[MACE-MPA-0+D3(BJ) (machine-learned potential)] LaYO3 (C2/m) (remark: doubtful: the cell and its end members may not have kept one structure): Y₂O₃–La₂O₃ mixing energy (C2/m endmembers as reference) = 23.59 meV atom⁻¹